Computed values

Formula, Symmetry, Case, Functional, Remark, Result
indium phosphide (InP), "P63mc, No. 186", "wurtzite structure, in shear on (0001) along [2-1-10], other stresses relaxed", HSE06 on r2SCAN geometries, on a coarse k-mesh that may miss the band edges, band gap at the r2SCAN maximum stress 0.67 eV
indium nitride (InN), "P63mc, No. 186", "wurtzite structure, in shear on (0001) along [1-100], other stresses relaxed", r2SCAN, on a k-mesh that may miss the band edges, calculated E_g at 35% strain in shear 0.00 eV; calculated E_g at 36.8% strain in shear 0.00 eV; calculated E_g at 38.5% strain in shear 0.00 eV
cadmium telluride (CdTe), "F-43m, No. 216", "in compression along [111], other stresses relaxed", r2SCAN, on a k-mesh that may miss the band edges, calculated bandgap under a compressive strain of 0% 1.16 eV; calculated bandgap under a compressive strain of 0.8% 1.14 eV; calculated bandgap under a compressive strain of 2% 1.10 eV; calculated bandgap under a compressive strain of 4% 1.04 eV; calculated bandgap under a compressive strain of 6% 0.99 eV; calculated bandgap under a compressive strain of 8% 0.96 eV
ZnO, P63mc, "wurtzite structure, under a constant hydrostatic tension of 2 GPa, in shear on (0001) along [1-100], other stresses relaxed, stress and strain counted from the hydrostatic state", HSE06 on r2SCAN geometries, on a coarse k-mesh that may miss the band edges, band gap at the r2SCAN maximum stress 2.16 eV